According to rev-vdW-DF2//r2SCAN+rVV10, (2,4-dimethylpentadienyl)(ethylcyclopentadienyl)ruthenium adsorbed on a full inhibitor layer of (dimethylamino)trimethylsilane (bound by SiMe3(NMe2) + H* → SiC3H9* + C2H7N; 2.8 per nm²), less one molecule per cell, on amorphous SiO₂ with 4.1 OH/nm² (A = 1.45 nm² per cell) (remark: not checked against measurements; one patch of a glass that a learned potential made; the slab has a lower form) has a molecular adsorption energy (negative if bound) of -0.71 eV.